Cl4 In1 Mo1 O1 (#5) by DFT-LDA (remark: doubtful) -> magnetic moment 0.00 μB per atom
Mn1 W3 (#65) by DFT (PBEsol) -> magnetic moment 0.37 μB per atom
Pt2 Se4 Te2 Ti1 (#164) by LDA (VWN) -> magnetic moment 0.00 μB per atom
Al1 Co1 Mn2 (#216), uniaxial strain ∥ [001]: +1% by r2SCAN meta-GGA -> magnetic moment 2.00 μB per atom; vs experiment: unstrained Al1 Co1 Mn2 (inverse Heusler, F-43m): saturation moment per atom = 0.5 μB
triclinic CuWO4 by BEEF-vdW (remark: not the ground state) -> magnetic moment 0.17 μB per atom
CaZrCo2 (P4/mmm), on the lattice of CaZrIr2 by PBEsol+SOC -> magnetic moment 0.15 μB per atom
Cr1 Cu4 In1 (#216) by r2SCAN meta-GGA -> magnetic moment 0.64 μB per atom
MnAl2Te4 (I-42m) by r2SCAN+rVV10 -> magnetic moment 0.00 μB per atom
H1 I2 Nd1 (#194) by MS-PBEl -> magnetic moment 0.75 μB per atom
Al2 Co4 Ge1 In1 (#47) by r2SCAN+rVV10 -> magnetic moment 0.28 μB per atom
ReAg8 (I4/mmm) by DFT (PBEsol) -> magnetic moment 0.18 μB per atom
Co2 Fe1 Pt1 (#123) by mBEEF -> magnetic moment 1.83 μB per atom
Fe1 Hf2 Mn3 (#166) by vdW-DF-cx -> magnetic moment 0.50 μB per atom
Fe3 V1 Zr2 (#166), under 4 GPa by DFT (PBEsol) -> magnetic moment 0.28 μB per atom
Fe1 Mg1 O2 (#123) by DFT-LDA -> magnetic moment 0.95 μB per atom
Co2 Ir1 (#187) by DFT-LDA (remark: not the ground state) -> magnetic moment 0.95 μB per atom